Computed values

Within r²SCAN on HSE06 geometries, Si on Hf's site next to interstitial O in HfO2 (Pca21) (charge +1, spin 1/2, about C1 symmetry, nucleus: O with 3 Hf at 1.99 to 2.07 Å, 2.38 Å from the atom with the most spin) (remark: the electron may be partly the host's own) is found to have a quadrupole coupling eQVzz/h of ¹⁷O of -1.21 MHz and a net spin on the atom (in its Voronoi cell) of 0.049 electrons.